ωB97M-V//ωB97X-D3(BJ) gives O atom loss from gas-phase IrOCl⁻ to give IrCl⁻ (remark: not checked against measurements; a ground state's spin is unsure) a dissociation energy at 0 K of 5.87 eV.
r2SCAN ΔSCF on HSE06 geometries predicts that an O atom (bonded to 2 Si at 1.63 to 1.64 Å with an angle of 144°; 3.3 Å from the defect's centre; 0.9 Å into the amorphous SiO2 from the interface) at a Si dangling bond (backed by three Si, a centre of the Pb family) (charge +1; 1.0 Å into the Si from the interface) in a stack of SiO2 on Si(110) (remark: atoms' shifts narrowly missed their lab check; one small model of the interface) has an O 1s BE shift (reference: mean peak position inside the amorphous SiO₂, defect absent) of -0.52 eV.
harmonic transition-state theory on optB88-vdW//rev-vdW-DF2 gives CH₃CH₂OH* → CH₃CH₂O* + H* on Mo(110) precovered with 5.3 Br/nm² (1.12 nm² cell) (remark: the same calculation in rev-vdW-DF2 missed its lab check on clean surfaces' barriers; the layer rearranges into a higher form than its reference, and a lower one may exist) a log10(k_1/s⁻¹), forward step, T = 200 °C of 8.5, a log10(k_1/s⁻¹), forward step, T = 300 °C of 9.2, a log10(k_1/s⁻¹), forward step, T = 400 °C of 9.7 and a log10 of the reverse rate constant in s⁻¹ at 300 °C, per site at unit coverages of -0.6.
r²SCAN predicts that scandium in an interstitial position in Si (net spin 2 μB at charge +1 and 3 μB at charge 0) (remark: the spin is unsure; such barriers missed their lab check, and real ones can be far lower) has an E_b (Marcus), electron capture, q = +1 of 0.10 eV and a nonradiative hole capture barrier in the Marcus approximation, charge state 0 before capture of 1.69 eV.
ωB97X-D3(BJ) predicts that the post-reaction complex of the ligand exchange Al(CH₃)₃ + BH₃ → AlH(CH₃)₂ + BH₂CH₃ in the gas phase (singlet) has a distance between the Al and C atoms whose bond is broken in the reaction of 3.36 Å, a Mayer bond order of the Al–C bond broken in the reaction of 0.00, a distance between the B and H atoms whose bond is broken in the reaction of 1.30 Å, a Mayer bond order of the B–H bond broken in the reaction of 0.52, an aluminum–hydrogen distance for the bond that the reaction forms of 1.75 Å and an aluminum-hydrogen bond order from Mayer analysis for the bond that the reaction forms of 0.43.
LC-ωPBE-D3(BJ)/SMD//B3LYP-D4 gives H₃PO₄-assisted hydrolysis of the Si–N bond in the SiCN cluster model Si(NH₂)₃-NHSi(CH₃)₃ in aqueous solution (3 further explicit waters, etchant at 1 mol/L, associative path) (remark: this method missed its lab check) a Gibbs free energy of TS4 (Si–O bond formation) relative to the separated reactants at 25 °C of -31.4 kJ/mol, a G(INT4, adduct) − G(separated reactants) at 25 °C of -68.1 kJ/mol, a relative free energy ΔG of the adduct IM5 at 25 °C (separated reactants taken as zero) of -85.3 kJ/mol, a Gibbs energy of the sixth transition state relative to the separated reactants (H transfer, 25 °C) of -85.4 kJ/mol, a Gibbs free energy of intermediate 6 (adduct) relative to the separated reactants at 25 °C of -112.8 kJ/mol and a Gibbs energy of the seventh transition state relative to the separated reactants (Si-N breaks, 25 °C) of -54.4 kJ/mol.
r2SCAN+rVV10 predicts that the band of the O-H stretch of hydrogen-bonded OH bonded to Si (one mode per cell) at the reacting site after the step O-H* + O-MoCl4* → (O)2MoCl3* + HCl (earlier: MoCl5 binds at O-H and loses Cl as HCl) on amorphous SiO₂ slab bearing 4.1 OH per square nanometer of surface (1.5 nm² cell) (remark: not checked against measurements; one small patch, and a learned potential made the glass; the product may have lower forms) has an IR intensity per cell with the field normal to the surface of 26 km/mol.
r2SCAN+rVV10 predicts that one H2O molecule in hydrogenated amorphous silicon-carbon alloy (a-SiC:H) with 42 at.% H (model composition Si₄₀C₄₄H₆₀) (at one cell's bottleneck, centred 1.59 Å from the nearest atom of the undisturbed glass, closest contact H to H 1.77 Å, at the transition state) (remark: the glass is a bond-switching model; what the saddle joins is unconfirmed; the barrier is only a lower bound for its path; a lower path may be missing) has a highest harmonic vibrational wavenumber of the guest in the rigid glass of 3800 cm-1, a 2nd largest harmonic wavenumber of the guest species with the host immobilized of 3690 cm-1, a guest harm. vib. freq. (3rd highest, glass fixed) of 1600 cm-1, a rigid-host harmonic frequency ω of guest mode 4 (in descending order of frequency) of 480 cm-1, a rigid-host harmonic frequency ω of guest mode 5 (in descending order of frequency) of 300 cm-1 and a rigid-host harmonic frequency ω of guest mode 6 (in descending order of frequency) of 230 cm-1.
r2SCAN+rVV10 predicts that W-substituted Hf₀.₅Zr₀.₅O₂ in the non-polar orthorhombic Pbcn structure with 12.5% dopant and 6.25% compensating vacancies, both on the cation sublattice (stress-free, one quasi-random Zr14Hf12W4O64 cell) (remark: not checked against measurements) has a computed VBM–CBM gap (counting any defect levels) of 3.1 eV.
r2SCAN + a Boltzmann size-effect model gives L12 ScPd₃ ((001) top surface, current in that plane and perpendicular to [100], single crystal with fully diffuse surfaces) (remark: not checked against measurements; its bulk resistivity comes from a calculation that missed its lab check) a line resistivity at 295 K (5 nm CD, aspect ratio 1) of 27.0 μΩ cm, a line resistivity at 295 K (10 nm CD, aspect ratio 1) of 19.0 μΩ cm and a line resistivity at 295 K (20 nm CD, aspect ratio 1) of 14.9 μΩ cm.
harmonic transition-state theory on rev-vdW-DF2 gives the reaction Pt(CH3)2(cod)* → Pt(CH2)(CH3)(cod)* + H* on Si-terminated PtSi(011) (axes b < a < c) (cod: 1,5-cyclooctadiene) (remark: this method missed its lab check on barriers; it probably has a faster way to split) a log10(k_1/s⁻¹), forward step, T = 200 °C of 0.9, a log10(k_1/s⁻¹), forward step, T = 300 °C of 3.0, a log10(k_1/s⁻¹), forward step, T = 400 °C of 4.5, a log10 of the reverse rate constant in s⁻¹ at 300 °C, per site at unit coverages of -3.9 and a log10 of the reactive sticking probability at 300 °C of 0.0.
LAK ΔSCF on r2SCAN geometries gives an O atom (of a hydroxyl; neighbours In at 2.24 Å (which has 6 O), In at 2.25 Å (6 O), In at 2.25 Å (5 O); H at 0.977 Å; 0.98 Å from the defect) at interstitial H (charge +1; as a hydroxyl; nearest metals In at 2.8 Å, In at 2.8 Å, Ga at 2.8 Å, In at 2.9 Å and Ga at 2.9 Å) in low-density amorphous InGaZnO₄ (4.75 g/cm³) (remark: a learned potential made the glass; without the cell's charged background, about 0.2 eV higher per unit of positive charge) an O 1s core-level binding energy shift relative to the O average in the defect-free film of 1.89 eV.